Simulation summary

barium titanium tin oxide (Ba2TiSn2O8) (C2/m, No. 12), temperature: 300 by Boltzmann equation in PET-MAD, on a structure that the potential relaxed and DFT didn't => ratio of coherences' conductivity κ_C to total lattice thermal conductivity at 300 K (Boltzmann equation, machine-learned force field) 7.67 %, relative contribution of four-phonon processes to the scattering of heat-carrying modes at 300 K, from the Boltzmann transport equation with a machine-learned potential 5.3 %, Λ_50 at 300 K (phonon BTE, MLIP) 42.2 nm, MLIP lattice thermal conductivity in the a direction at 300 K from the phonon BTE 3.43 W m-1 K-1, lattice thermal conductivity κ_b at 300 K from BTE calculations with an ML potential 4.76 W m-1 K-1, κ_L,c(300 K) from MLIP + phonon BTE 4.84 W m-1 K-1
BaCd2Sb2 (Pnma), temperature: 300 by Boltzmann equation in PET-MAD, on a structure that the potential relaxed and DFT didn't => ratio of coherences' conductivity κ_C to total lattice thermal conductivity at 300 K (Boltzmann equation, machine-learned force field) 26.15 %, relative contribution of four-phonon processes to the scattering of heat-carrying modes at 300 K, from the Boltzmann transport equation with a machine-learned potential 13.6 %, Λ_50 at 300 K (phonon BTE, MLIP) 6.0 nm, MLIP lattice thermal conductivity in the a direction at 300 K from the phonon BTE 0.42 W m-1 K-1, lattice thermal conductivity κ_b at 300 K from BTE calculations with an ML potential 0.72 W m-1 K-1, κ_L,c(300 K) from MLIP + phonon BTE 0.39 W m-1 K-1